Simulation summary

orthorhombic Cs2BrClF8 [Immm, no. 71] was studied in r2SCAN with spin–orbit coupling, where its spin splitting ΔE_VB equals 0.00 meV, its valence-band spin-splitting constant equals 0.00 eV Å, its spin-orbit-induced spin splitting in the conduction band equals 0.00 meV and its k-linear conduction-band spin-splitting coefficient equals 0.00 eV Å.
orthorhombic AuClF2 [Pnna, no. 52] was studied in r2SCAN with spin–orbit coupling, where its spin splitting ΔE_VB equals 0.00 meV, its valence-band spin-splitting constant equals 0.00 eV Å, its spin-orbit-induced spin splitting in the conduction band equals 0.00 meV and its k-linear conduction-band spin-splitting coefficient equals 0.00 eV Å.
orthorhombic Ag3At2Cl [Imm2, no. 44] was studied in r2SCAN with spin–orbit coupling, where its spin splitting ΔE_VB equals 280 meV, its valence-band spin-splitting constant equals 0.92 eV Å, its spin-orbit-induced spin splitting in the conduction band equals 17 meV and its k-linear conduction-band spin-splitting coefficient equals 0.74 eV Å.
Within r2SCAN with spin–orbit coupling, orthorhombic tungsten(VI) dichloride dioxide [Pmc21, no. 26] is found to have a spin splitting ΔE_VB of 0.00 meV, a spin-orbit-induced spin splitting in the conduction band of 84 meV and a k-linear conduction-band spin-splitting coefficient of 0.66 eV Å.
tetragonal InRbIBr [P4/mmm, no. 123] was studied in r2SCAN with spin–orbit coupling, where its spin splitting ΔE_VB equals 0.00 meV, its valence-band spin-splitting constant equals 0.00 eV Å, its spin-orbit-induced spin splitting in the conduction band equals 0.00 meV and its k-linear conduction-band spin-splitting coefficient equals 0.00 eV Å.
CsRb2SiF7 [P4/mbm] was studied in r2SCAN with spin–orbit coupling, where its spin splitting ΔE_VB equals 0.00 meV, its valence-band spin-splitting constant equals 0.00 eV Å, its spin-orbit-induced spin splitting in the conduction band equals 0.00 meV and its k-linear conduction-band spin-splitting coefficient equals 0.00 eV Å.
Within r2SCAN with spin–orbit coupling, monoclinic Tl2Rb2Se3 [C2/m, no. 12] is found to have a spin splitting ΔE_VB of 0.00 meV, a valence-band spin-splitting constant of 0.00 eV Å, a spin-orbit-induced spin splitting in the conduction band of 0.00 meV and a k-linear conduction-band spin-splitting coefficient of 0.00 eV Å.
tetragonal BiLaOTe2 [P4/nmm, no. 129] was studied in r2SCAN with spin–orbit coupling, where its spin splitting ΔE_VB equals 0.00 meV, its valence-band spin-splitting constant equals 0.00 eV Å, its spin-orbit-induced spin splitting in the conduction band equals 0.00 meV and its k-linear conduction-band spin-splitting coefficient equals 0.00 eV Å.
orthorhombic SnSr2Se3F2 [Pnma, no. 62] was studied in r2SCAN with spin–orbit coupling, where its spin splitting ΔE_VB equals 0.00 meV, its valence-band spin-splitting constant equals 0.00 eV Å, its spin-orbit-induced spin splitting in the conduction band equals 0.00 meV and its k-linear conduction-band spin-splitting coefficient equals 0.00 eV Å.
Cs2LiRhBr6 [P-3m1] was studied in r2SCAN with spin–orbit coupling, where its spin splitting ΔE_VB equals 0.00 meV, its valence-band spin-splitting constant equals 0.00 eV Å, its spin-orbit-induced spin splitting in the conduction band equals 0.00 meV and its k-linear conduction-band spin-splitting coefficient equals 0.00 eV Å.
tetragonal Ca3Fr4Cl10 [I4/mmm, no. 139] was studied in r2SCAN with spin–orbit coupling, where its spin splitting ΔE_VB equals 0.00 meV, its valence-band spin-splitting constant equals 0.00 eV Å, its spin-orbit-induced spin splitting in the conduction band equals 0.00 meV and its k-linear conduction-band spin-splitting coefficient equals 0.00 eV Å.
Within r2SCAN with spin–orbit coupling, monoclinic FeAsP [P21/c, no. 14] is found to have a spin splitting ΔE_VB of 0.00 meV, a valence-band spin-splitting constant of 0.00 eV Å, a spin-orbit-induced spin splitting in the conduction band of 0.00 meV and a k-linear conduction-band spin-splitting coefficient of 0.00 eV Å.
monoclinic C13H14O2 [P21, no. 4] was studied in r2SCAN with spin–orbit coupling, where its spin splitting ΔE_VB equals 0.00 meV and its spin-orbit-induced spin splitting in the conduction band equals 0.00 meV.
rhombohedral PbZrB2O6 [R-3c, no. 167] was studied in r2SCAN with spin–orbit coupling, where its spin splitting ΔE_VB equals 0.00 meV, its valence-band spin-splitting constant equals 0.00 eV Å, its spin-orbit-induced spin splitting in the conduction band equals 0.00 meV and its k-linear conduction-band spin-splitting coefficient equals 0.00 eV Å.
Within r2SCAN with spin–orbit coupling, orthorhombic MgCaBaSe3 [Cmcm, no. 63] is found to have a spin splitting ΔE_VB of 0.00 meV, a valence-band spin-splitting constant of 0.00 eV Å, a spin-orbit-induced spin splitting in the conduction band of 0.00 meV and a k-linear conduction-band spin-splitting coefficient of 0.00 eV Å.
BaTi(PO4)2 [C2/m] was studied in r2SCAN with spin–orbit coupling, where its spin splitting ΔE_VB equals 0.00 meV, its valence-band spin-splitting constant equals 0.00 eV Å, its spin-orbit-induced spin splitting in the conduction band equals 0.00 meV and its k-linear conduction-band spin-splitting coefficient equals 0.00 eV Å.